r2SCAN with HSE06 band edges predicts that Er₅Si₃ in contact with Si (111) (remark: 4f levels left out) has a ΦBn of 0.30 eV and a ΦBp of 0.82 eV.

r2SCAN meta-GGA predicts that a largely disordered Y₃Nb electrode on Al₂O₃ (remark: a learned potential made the glass) has a work function of the separated electrode of 2.936 eV and an unrelaxed W_sep of 3.774 J/m^2.

r2SCAN+rVV10 gives R-3m Sb2Te2Se(0001) on P42/mnm SnO2(101) an ideal work of separation of 0.43 J/m^2, a minimum interfacial distance of 2.85 Å and an interface dipole potential of -0.98 eV.

r2SCAN+rVV10 gives tetragonal TiH₂ (112)/cubic TiPtSn (110) (remark: this method failed a lab check: work of separation) an ideal work of separation of 2.53 J/m^2.

r2SCAN+rVV10 predicts that Y (0001) bonded to HfO₂ (210) (polar orthorhombic hafnia structure) (remark: this method failed its lab check) has an ideal work of separation of 2.31 J/m^2, a Wad (capped at 2γ_metal) of 2.31 J/m^2 and a contact angle θ of 24 deg.

r2SCAN meta-GGA gives TiS in contact with α-Ga₂O₃ (0001) an interface energy per unit area of -1.70 J/m^2.

r2SCAN+rVV10 gives P21/m HfS3(001) on C2/c BiVO4(010) an ideal work of separation of 0.30 J/m^2, a minimum interfacial distance of 2.91 Å and an interface dipole potential of -0.21 eV.

r2SCAN+rVV10 predicts that trigonal NiTe₂ (0001)/orthorhombic Ta₃I₇ (001) (remark: this method failed a lab check: work of separation) has an ideal work of separation of 0.18 J/m^2.

r2SCAN+rVV10 with HSE06 band edges predicts that rock-salt NaI (110) on a rhombohedral SrCN₂ (011̄2) substrate has a barrier height for holes going from the film to the substrate of -0.29 eV and a barrier height for electrons going from the substrate to the film of -0.23 eV.

r2SCAN+rVV10 predicts that bilayer BiSe2O5(OH) (remark: this method failed a lab check: normal stiffness) has a normal stiffness per unit area of 59.7 GPa/nm.

r2SCAN meta-GGA gives PdSi in contact with 4H-SiC (0001̄) an interface energy per unit area of 1.54 J/m^2.

HSE06 + SOC predicts that GaAs0.5625P0.4375/In0.5625Ga0.4375P on AlAs0.9375P0.0625(001) has a barrier height for electrons going from the first layer to the second layer of -0.138 eV, a barrier height for holes going from the first layer to the second layer of 0.306 eV, a computed band gap Eg of the first layer of 1.667 eV and a computed band gap Eg of the second layer of 1.834 eV.

r2SCAN+rVV10 with HSE06 band edges predicts that cubic ZnAl₂O₄ (100) on a tetragonal Cu₂ZnGeSe₄ (001) substrate has a barrier height for holes going from the film to the substrate of -3.19 eV and a barrier height for electrons going from the substrate to the film of 2.05 eV.

r2SCAN with HSE06's opening predicts that the amorphous-SiO₂/mostly crystalline HfO₂ interface with an oxide layer of La and P in a 75:25 ratio (remark: a learned potential made the glass) has a computed VBM-to-CBM gap of the slab of 4.917 eV.

r2SCAN meta-GGA gives a largely disordered AlCa electrode on Al₂O₃, interfacial oxygen 4.5 nm⁻² (remark: a learned potential made the glass; this method failed its lab check) a gate electrode EWF of 2.975 eV.

HSE06 + SOC predicts that the AlAsSb (Sb content 12.5%)/AlGaAs (Al content 87.5%) heterojunction, (001) orientation, at the in-plane lattice constant of GaAs has a barrier height for electrons going from the first layer to the second layer of 0.117 eV, a barrier height for holes going from the first layer to the second layer of 0.224 eV, a computed band gap Eg of the first layer of 1.624 eV and a computed band gap Eg of the second layer of 1.965 eV.

r2SCAN+rVV10 predicts that P-3m1 MgAl2C2(10-11) on Pna21 MgSiN2(100) has an ideal work of separation of 1.61 J/m^2, a minimum interfacial distance of 1.92 Å and an interface dipole potential of -0.74 eV.

r2SCAN meta-GGA gives CaIn on amorphous ZrO2 (remark: a learned potential made the glass; this method failed a lab check: effective work function on HfO₂) a gate electrode EWF of 3.557 eV.

HSE06 hybrid DFT predicts that F-43m CuBr(110) on Fd-3m Si(110) (remark: not checked against measurements) has a barrier height for holes going from the film to the substrate of -0.63 eV and a barrier height for electrons going from the substrate to the film of 0.42 eV.

r2SCAN+rVV10 predicts that orthorhombic BaPd (010)/bcc Cs (110) has an ideal work of separation of 0.23 J/m^2, a minimum interfacial distance of 4.45 Å and a ΔΦ (film relative to the substrate) of -0.03 eV.

r2SCAN+rVV10 predicts that trigonal Ti₂O (011̄1)/tetragonal Cu₂ZnGeSe₄ (001) (remark: this method failed a lab check: work of separation) has an ideal work of separation of 1.88 J/m^2.

r2SCAN+rVV10 with HSE06 band edges predicts that Sr(111) on Nb2O5(111) (B-type pentoxide structure) has a ΦBn of 0.25 eV.

r2SCAN with hybrid band edges gives the Ga₀.₆P₀.₄O₁.₉/GaN insulator-semiconductor interface (remark: a learned potential made the glass) a hole tunneling barrier of 1.877 eV.

r2SCAN+rVV10 gives R-3m Sb(0001) on P63/mcm Mn5Ge3(0001) an ideal work of separation of 1.28 J/m^2, a minimum interfacial distance of 2.76 Å and a ΔΦ (film relative to the substrate) of 0.30 eV.